DFT results

Calculations on a symmetric Σ9 (221)[1$\bar{1}$0] tilt boundary with Mo-for-Al substitution in NiAl (CsCl prototype) (1.35 at/nm² of solute) with GGA-PBEsol (remark: not checked against measurements; a lower structure may exist) yield a ΔE$_{seg}$, most stable site, referenced to the like site in bulk NiAl (negative for binding) of -0.82 eV.